DFT results

crystal & space group & case & functional & remark & result \\
\hline
O vacancy near the interface of orthorhombic Hf$_{0.5}$Zr$_{0.5}$O$_{2}$(100) on amorphous SiO$_{2}$ & - & distance from interface 2 into o-Hf$_{0.5}$Zr$_{0.5}$O$_{2}$: 1.8 Å, site bonded to 1 hafnium and 2 zirconium atoms & hybrid DFT (HSE06) & one site in one model; this method missed its lab check; includes rebonding & ΔQ (0/-2) 7.3 amu^½ Å \\
dissociative electron capture by gaseous CoHF to give CoH + F⁻ & - & - & r2SCAN-D4//ωB97X-D3(BJ) & not checked against measurements & thermochemical reaction threshold ΔE(0 K) 1.65 eV \\
amorphous InGaZnO4 of low density (4.75 g/cm³) & - & O atom (bonded to 1 In and 3 Zn; 3.71 Å from the defect) at interstitial H (charge +1; as a hydroxyl; nearest metals In at 2.6 Å, In at 2.6 Å, Zn at 2.8 Å, In at 2.8 Å and Zn at 3.0 Å) & LAK on r2SCAN geometries & such values missed their lab check; a learned potential made the glass & oxygen-17 quadrupolar coupling C_Q 2.79 MHz \\
isolated Cl⁰–Kr⁰ atom pair & - & most stable electronic state found, plus sign indicates excess positive charge on the Kr side & scalar-relativistic r2SCAN & - & dipole moment function μ(R) at R = 1.8 Å 1.27 D; dipole moment function μ(R) at R = 2 Å 1.91 D; dipole moment function μ(R) at R = 2.2 Å 2.07 D; dipole moment function μ(R) at R = 2.4 Å 1.95 D; dipole moment function μ(R) at R = 2.6 Å 1.67 D; dipole moment function μ(R) at R = 2.8 Å 1.35 D \\
reaction Ru(acac)3(g) + 3 HCHO(g) → Ru(s) + 27/4 C2H4(g) + 9/2 CO2(g) & - & acac: acetylacetonate & optB88-vdW//rev-vdW-DF2 & this method missed its lab check, putting depositions too far uphill & reaction energy (electronic) 0.85 eV; ΔG at 200 °C with each gas at 1 bar -4.72 eV; ΔG at 300 °C with each gas at 1 bar -5.80 eV; ΔG at 400 °C with each gas at 1 bar -6.87 eV \\
F at the Σ13 symmetric tilt grain boundary of bcc Mo with boundary plane (510) and tilt axis [001] & - & most stable solute configuration, Γ = 1/0.76 atoms/nm² & DFT (r2SCAN) & - & shortest F–Mo interatomic distance involving the solute 2.11 Å; Bader charge of the F solute -0.82 e; Voronoi volume V$_{V}$ of solute F 14.6 Å³ \\
bixbyite In2O3 & Ia-3 & interstitial N, charge 0, spin 1/2, about C1 symmetry, nucleus: In with 6 O at 2.07 to 2.30 Å, 2.99 Å from the atom with the most spin & hybrid DFT (HSE06) & - & e²Qq/h of ¹¹⁵In 186 MHz; η 0.89; Voronoi atomic spin population ρ -0.001 electrons; s-projected spin magnetization within the atom's PAW sphere -0.002 electrons; integrated p spin density inside the atomic PAW sphere -0.002 electrons; integrated d spin density inside the atomic PAW sphere 0.001 electrons \\
an isolated pair of neutral K and Br atoms & - & lowest electronic state found, positive if the Br end is positive & scalar-relativistic r2SCAN & - & dipole moment function μ(R) at R = 0.5 Å -1.49 D; dipole moment function μ(R) at R = 0.6 Å -1.19 D; dipole moment function μ(R) at R = 0.7 Å -1.74 D; dipole moment function μ(R) at R = 0.8 Å -1.50 D; dipole moment function μ(R) at R = 0.9 Å -1.36 D; dipole moment function μ(R) at R = 1 Å 0.31 D \\
amorphous In-Ga-Zn oxide (In:Ga:Zn = 2:1:3) & - & In atom (bonded to 5 O; to 4 O without the defect; 2.72 Å from the defect) at interstitial H (charge -1; as a hydroxyl; nearest metals Zn at 2.4 Å, Zn at 2.6 Å, In at 2.7 Å, In at 2.7 Å and Zn at 2.8 Å) & LAK on r2SCAN geometries & such values missed their lab check, which had only other elements; a learned potential made the glass; it may ionize in a larger cell; metals trap two of the electrons, and in HSE06 such forms are almost never as stable as charge +1; includes a lasting rearrangement of the glass & ¹¹⁵In NMR quadrupolar coupling parameter C_Q -267 MHz \\
amorphous In-Ga-Zn-O (In:Ga:Zn = 1:2:1) & - & In atom (bonded to 5 O; 3.75 Å from the defect) at an O vacancy (charge +2; the missing O was bonded to 1 In and 2 Ga; nearest metals In at 1.8 Å, Ga at 1.9 Å, Ga at 2.2 Å, Ga at 3.5 Å and Zn at 3.7 Å) & DFT (r2SCAN) & not checked against measurements; a learned potential made the glass; includes a lasting rearrangement of the glass; without the cell's charged background, about 0.2 eV higher per unit of positive charge; with the core hole its sign may differ & In 1s XPS binding energy shift (initial-state approximation) referenced to the mean of all In sites in the defect-free film 0.11 eV; initial-state In 1s core-level shift (CLS) from the same atom's binding energy in the pristine structure 0.08 eV \\
Si(100)-(2×1), with one H on each dimer atom & - & C atom (in C9H17HfN2; bonded to 3 H and N; one of 4 alike) of the adsorbed product of the step Si-H* + HfCp(NMe2)3 → Si-Hf(C5H5)(NMe2)2* + HNMe2, coverage 0.85 per nm² & r2SCAN ΔSCF on r2SCAN+rVV10 geometries & not checked against measurements; the product may have lower forms & carbon 1s binding energy relative to that of C bonded to 3 H and one N in cyclopentadienyl tris(dimethylamino)hafnium vapour -0.04 eV; initial-state component of the C 1s chemical shift with respect to C with one N and 3 H neighbours in cyclopentadienyl tris(dimethylamino)hafnium vapour 0.98 eV; final-state component of the C 1s CLS vs C bonded to 3 H and N in HfCp(NMe2)3(g) -1.02 eV \\
ML SnS (SnS structure) & - & +4% zigzag strain, transverse lattice parameter fixed, optimized from a polar starting geometry & PBEsol with spin-orbit coupling & not checked against measurements; the polar form is unstable; another form is lower than the polar one & VB maximum position w.r.t. the vacuum above the slab (at 0.80 of the Γ→Y segment) -4.598 eV; conduction band minimum relative to the vacuum above (at 0.80 of the way from Γ to X) -3.541 eV \\